With LDA, we obtain for Li2CaI4 (space group C2/m) a direction-averaged hole mass m<sub>h</sub> (harmonic mean) of 0.804 m_e.
With TASK, we obtain for YLaO<sub>2</sub>Te (space group I4mm, tetragonal) a direction-averaged hole mass m<sub>h</sub> (harmonic mean) of 0.508 m_e.
Calculations on CdSnHg2Se4 (space group Pmn21) with r²SCAN+SOC (remark: doubtful) yield a direction-averaged hole mass m<sub>h</sub> (harmonic mean) of 0.905 m_e.
Calculations on GaAl3SbPAs2 (space group Amm2) with PBEsol yield a direction-averaged hole mass m<sub>h</sub> (harmonic mean) of 0.172 m_e, a Hill shear modulus of 38.33 GPa, an E<sub>VRH</sub> of 97.02 GPa, a Γ-point frequency of the computational cell's topmost phonon branch of 391.5 1/cm, a ΔH<sub>mix</sub> relative to GaAl<sub>3</sub>P<sub>2</sub>As<sub>2</sub> (Amm2) and GaAl<sub>3</sub>Sb<sub>2</sub>As<sub>2</sub> (Amm2) of 11.10 meV atom⁻¹ and a Poisson's ratio (Voigt–Reuss–Hill average) of 0.266.
With r2SCAN, we obtain for Bi<sub>2</sub>ZnRa<sub>2</sub> (space group Ibam, orthorhombic) a direction-averaged hole mass m<sub>h</sub> (harmonic mean) of 0.368 m_e.
Calculations on Fr4K2I5Cl (space group P-3m1) with r2SCAN (remark: doubtful) yield a direction-averaged hole mass m<sub>h</sub> (harmonic mean) of 1.690 m_e.
With vdW-DF-cx, we obtain for Ba2AgSbO6 (space group I4/m) (remark: doubtful) a direction-averaged hole mass m<sub>h</sub> (harmonic mean) of 3.113 m_e.
With r2SCAN, we obtain for TiSiO4 (space group Pmmm) a direction-averaged hole mass m<sub>h</sub> (harmonic mean) of 1.972 m_e.